Calculated properties

In4Au8BiSb3 (space group Fmm2) by GGA-PBEsol -> mean density of states in a window of roughly ±0.4 eV centred on EF 0.377 states/eV per atom, E_mix (ref. InAu2Bi and InAu2Sb, both Pmma) -1.582 meV per atom
Ti3Mo3Ru7 (space group R3m), W at the Mo position (W_Mo) (next to 4 Mo and 12 Ru), 1 in 12 by r2SCAN meta-GGA -> mean density of states in a window of roughly ±0.4 eV centred on EF 1.126 states/eV per atom
TaNbMo2C2 (space group P3m1), W at the Ta position (W_Ta), 1 in 4 by DFT-LDA -> mean density of states in a window of roughly ±0.4 eV centred on EF 0.400 states/eV per atom
MnFe3B4 (space group Pmm2) by r2SCAN meta-GGA -> mean density of states in a window of roughly ±0.4 eV centred on EF 0.420 states/eV per atom, DOS spin polarization near EF -32.54 %, largest local magnetic moment (spin contribution) 2.497 μ_B
Hf3Ti2Pt3 (space group P63/mcm), neutral B interstitial, 32-atom cell by GGA-PBEsol -> mean density of states in a window of roughly ±0.4 eV centred on EF 0.913 states/eV per atom
Y6Sb2As3Te (space group P-1) by BEEF-vdW -> mean density of states in a window of roughly ±0.4 eV centred on EF 0.232 states/eV per atom
ZrTiTe4 (space group P2/m), Co substituting for Ti, 1 in 4 by r2SCAN+rVV10 -> mean density of states in a window of roughly ±0.4 eV centred on EF 0.337 states/eV per atom
Y4Ga2O (space group I4/mmm), neutral missing O atom (V_O), 35-atom cell by GGA-PBEsol -> mean density of states in a window of roughly ±0.4 eV centred on EF 0.612 states/eV per atom